First-principles data

Ni3PdGe2Si2 (space group No. 6), uniaxial strain ε = +1% along [001] by MACE-MPA-0 (machine-learned potential) => strain energy Es 0.463 meV atom⁻¹, uniaxial stress σ (positive in tension) 1.117 GPa
Cd2SSe (space group R-3m) by WC => cell volume per atom 21.0 Å^3/atom
YLaO3 (space group No. 156), [0001] axis strained by +2%, remaining dimensions unchanged by MACE-MPA-0 (machine-learned potential) => strain energy Es 2.622 meV atom⁻¹, uniaxial stress σ (positive in tension) 2.744 GPa
ordered KCl0.8I0.2 (space group No. 123) by HSE03 => calculated Eg (direct) 4.596 eV
ordered Sn0.2Si0.3Ge0.5 (space group No. 44), biaxial ε∥ = -1%, (001) plane by PET-OMAD-S (machine-learned potential) => cell volume per atom 23.6 Å^3/atom
NbTaO5 (space group No. 26), [100] axis strained by -4.5%, remaining dimensions unchanged by DFT (r2SCAN) => electron band mass 0.61 m₀
Al5CoMoTi (space group No. 123) by DFT-PBE => cell volume per atom 14.7 Å^3/atom
WOs2Al (space group Fm-3m) by PET-OMat-S (machine-learned potential) => polycrystalline shear modulus in the Voigt-Reuss-Hill approximation 62.26 GPa, Young's modulus (Voigt–Reuss–Hill average) 173.7 GPa, c11 308.2 GPa, c12 259.3 GPa, c44 114.1 GPa, Poisson's ratio νH in the Hill approximation 0.395